{"formula": "triclinic Sn2SiGeO8", "sg": "P1", "xc": "PBE+D3(BJ)", "remark": "doubtful: it includes the strain energy of another functional's geometry", "ΔH_mix relative to SnSiO4 (P21) and SnGeO4 (P21) [meV per atom]": 52.50}